DFT results

HfCoSi (Pnma), Cd substituting for Hf, 1 in 8 by r²SCAN-L -> electronic density of states near the Fermi level (within about 0.4 eV) 0.678 states/eV per atom
melilite-type ZnSr2Si2O7, Bi substitutional on Si (Bi_Si), site fraction 1/8 by GGA-PBEsol -> net μ_spin per cell 1 μB, largest local magnetic moment (spin contribution) 0.334 μB
tetragonal Na2KCsTe2 (P4mm, No. 99), As substitutional on Te (As_Te) (site 2 of 2), site fraction 1/8 by GGA-PBEsol -> net μ_spin per cell 1 μB, largest local magnetic moment (spin contribution) 0.313 μB
monoclinic ZrSSe (Pm, No. 6), Ta substitutional on Zr (Ta_Zr) (next to 4 S and 2 Se), site fraction 1/8 by GGA-PBEsol (remark: doubtful: it includes the strain energy of another functional's geometry) -> substitutional energy 1.8 eV
monoclinic Ga2B3N3As2 (Cm, No. 8) by GGA-PBEsol -> electronic density of states near the Fermi level (within about 0.4 eV) 0.159 states/eV per atom
hexagonal Ir3HfCa2 (P63/mmc, No. 194), neutral Hf on the Ir site (Hf_Ir), 36-atom supercell, referenced to the pure elements by vdW-DF-cx (remark: doubtful: it includes the strain energy of another functional's geometry) -> ΔEf 1.6 eV
tetragonal Al3Mn (P42/mnm, No. 136) by r²SCAN -> electronic density of states near the Fermi level (within about 0.4 eV) 0.198 states/eV per atom, spin polarisation of the electronic states near the Fermi level 35.31 %, largest local magnetic moment (spin contribution) 1.146 μB
trigonal PtRh2 (P-3m1, No. 164), neutral Pt vacancy defect (Vac_Pt), cell size N_atoms = 27 by r²SCAN -> electronic density of states near the Fermi level (within about 0.4 eV) 1.410 states/eV per atom
Sc6Zn5Si (Cmmm) by HSE -> calculated band-gap energy 0.0 eV
ScRhNi4 (F-43m) by r²SCAN -> electronic density of states near the Fermi level (within about 0.4 eV) 1.166 states/eV per atom, spin polarisation of the electronic states near the Fermi level -58.45 %, largest local magnetic moment (spin contribution) 0.618 μB
MnNiF6 (R-3) by MACE-MPA-0 (machine-learned potential) -> elastic constant C44 57.93 GPa, polycrystalline Poisson's ratio ν (Hill average) 0.054, longitudinal acoustic velocity (polycrystalline average) 4.816 km s⁻¹, polycrystalline transverse sound velocity 3.306 km s⁻¹, ΘD (elastic) 465.2 K
trigonal InCuCa (P31m, No. 157), neutral Cu vacancy defect (Vac_Cu) (next to 3 Ca and 6 In), cell size N_atoms = 27 by r²SCAN+SOC -> electronic density of states near the Fermi level (within about 0.4 eV) 0.525 states/eV per atom
rhombohedral Gd3MgO (R-3m, No. 166), Cd substitutional on Mg (Cd_Mg), site fraction 1/6 by HSE -> net μ_spin per cell 0.005 μB, largest local magnetic moment (spin contribution) 7.114 μB
thortveitite-type Sc2Ge2O7, Se substitutional on Ge (Se_Ge), site fraction 1/8 by r²SCAN+D3(BJ)-ATM -> substitutional energy 4.9 eV
monoclinic BaSI (010) (C2/m, No. 12), 9.5-Å-thick slab by r²SCAN -> surface energy per unit area 0.3 J m⁻²
tetragonal Co2RuZrB (P4/mmm, No. 123) by PBEsol+DMFT -> largest local d moment surviving at long times in the paramagnet 0.308 μB, largest instantaneous d-shell moment m_inst 1.454 μB
Co2Pt2Ni3 (R3m), Ag substituting for Ni (site 2 of 3), 8.33% Ag by r²SCAN -> electronic density of states near the Fermi level (within about 0.4 eV) 0.960 states/eV per atom, spin polarisation of the electronic states near the Fermi level -69.10 %, net μ_spin per cell 25.18 μB, largest local magnetic moment (spin contribution) 2.078 μB
Ca2Pt7GaSi3 (I-4m2), neutral Si vacancy (5-fold site), 26-atom cell, from the pure elements by GGA-PBEsol -> ΔEf 3.3 eV
tetragonal CuPd2V (P4/mmm, No. 123) by GGA-PBEsol (remark: doubtful) -> Fermi velocity averaged over the Fermi surface 3.398 10⁵ m/s
tetragonal Al5Ag4 (I4/mmm, No. 139) by DFT-LDA -> calculated band-gap energy 0.0 eV
rock-salt CdS (Fm-3m, No. 225) by r²SCAN -> calculated largest eigenvalue gap in the neighborhood of the Fermi level 0.731 eV, calculated gap between the highest occupied and lowest unoccupied levels 0.731 eV [measured: CdS (P63mc): band gap 2.4 eV (bulk)]
orthorhombic W3NbTa2 (Cmmm, No. 65) by HSE12 -> electronic density of states near the Fermi level (within about 0.4 eV) 0.619 states/eV per atom
rhombohedral Al3Ag4 (R3, No. 146) by HSE -> volume 17 Å³ per atom
cubic SnNi2O4 (Fd-3m, No. 227) by TM (remark: doubtful: the cell isn't fully relaxed) -> largest local magnetic moment (spin contribution) 1.570 μB
triclinic AgV2O6 (100) (P-1, No. 2), 13.8-Å-thick slab by PBEsol+U -> largest local magnetic moment (spin contribution) 0.394 μB
monoclinic Co2Fe (P21/m, No. 11) by HSE -> magnetic moment 2.1 μB/atom
triclinic ordered TiTa0.5Nb1.5 (010) (P-1, No. 2), 10.7-Å-thick slab by r²SCAN-L (remark: doubtful: it includes the strain energy of another functional's geometry) -> surface energy per unit area 2.3 J m⁻²
monoclinic BiMnCuSe3 (100) (P21/m, No. 11), 15.1-Å-thick slab by r²SCAN+rVV10 (remark: not the ground state) -> magnetic moment 0.8 μB/atom
tetragonal La4Ge2As (I-42d, No. 122), Sb substitutional on As (Sb_As), site fraction 1/4 by HISS -> electronic density of states near the Fermi level (within about 0.4 eV) 0.630 states/eV per atom
WIr3Co2, (110) film, about 8 Å thick (on the ordered crystal's own axes), with Ru for the outermost Co by HISS -> electronic density of states near the Fermi level (within about 0.2 eV) 0.490 states/eV per atom, spin polarisation of the electronic states near the Fermi level -3.42 %, largest local magnetic moment (spin contribution) 2.222 μB
tetragonal CuRh3 (I4/mmm, No. 139), Ag substitutional on Cu (Ag_Cu), x_Ag = 25% by DFT-LDA -> electronic density of states near the Fermi level (within about 0.4 eV) 1.521 states/eV per atom
monoclinic Pt7Ti (C2/m, No. 12), Mo substitutional on Ti (Mo_Ti), site fraction 1/4 by GGA-PBEsol -> electronic density of states near the Fermi level (within about 0.4 eV) 0.915 states/eV per atom